{"compound": "Ni15Al4Ge", "space_group": "P4/mmm", "method": "r2SCAN", "Drude plasma frequency [eV]": 3.19, "Fermi velocity v_F (rms) [×10⁵ m/s]": 2.73, "figure of merit ρ_0λ [×10⁻¹⁶ Ω m²]": 15.8, "plasma frequency along the direction where it is lowest [eV]": 2.64, "maximum plasma frequency [eV]": 3.43, "resistivity–mean free path product along the best axis [×10⁻¹⁶ Ω m²]": 13.9}